crystal, case, method, remark, "EIS − E(DB⁰) − E(HF, gas) [eV]", "TS energy referenced to the separated reactants, neutral dangling bond and gas-phase HF [eV]", final-state energy relative to the isolated neutral dangling bond and gas-phase HF [eV]
a Si dangling bond (backed by two Si and one O) near the interface of HfSiO4 on Si(001), "0.7 Å into the Si from interface 1, the upper (001) face of Si against HfSiO4, total charge 0, reaction: Si• + HF → Si-F + H", HSE06, "one path at one site in one model; the released atom ends up bonded, not free; not checked against measurements", -0.13, 0.86, -0.93